Simulation summary

When KCuCrSe₃ (P2₁/m) is calculated with r2SCAN, the electrons per atom (filled shells, Se 4p) is 4.8 and the band centre from the Fermi level (filled shells, Se 4p) is -2.68 eV.
We ran r2SCAN+U on BaLaCoNbO6 (P1) and found that its bulk over shear modulus is 2.31, its longitudinal sound speed is 5.95 km/s, its transverse sound speed is 3.11 km/s, its mean sound speed is 3.48 km/s, its Debye temperature is 438 K and its minimum lattice thermal conductivity is 1.2 W/(m K).
We ran r2SCAN+rVV10 on KLa₂CuS₄ (Cmcm) and found that its electron mass (along a) is 0.43 m_e, its electron mass (along b) is 0.94 m_e and its electron mass (along c) is 2.7 m_e.
We ran r2SCAN on ordered Y₂In₀.₅Ga₀.₅ (P2₁/m) and found that its nearest neighbours (Y–Ga) is 2.88 Å and its nearest neighbours (Y–In) is 3.12 Å.
We ran r2SCAN on ordered Ta₀.₅Nb₀.₅Mn₂ (F-43m) and found that its nearest neighbours (Mn–Mn) is 2.45 Å, its nearest neighbours (Nb–Mn) is 2.88 Å and its nearest neighbours (Ta–Mn) is 2.88 Å.
When CuAmOS (P4/nmm) is calculated with r2SCAN, the colour CIELAB (L*) is 55, the colour CIELAB (a*) is -1, the colour CIELAB (b*) is -7 and the colour CIELAB (C*) is 7.
When SrIr₂Al₂ (P4/nmm) is calculated with r2SCAN, the states at the Fermi level per eV per atom of its element (Sr 4d) is 0.21, the states at the Fermi level per eV per atom of its element (Ir 5d) is 0.29 and the states at the Fermi level per eV per atom of its element (Al 3p) is 0.31.
When K₂ZrI₂Br₄ (C2/m) is calculated with r2SCAN+rVV10, the electron mass (at 4° from the normal to the bc plane) is 1.5 m_e, the electron mass (at 4° from c) is 3.2 m_e and the electron mass (along b) is 3.4 m_e.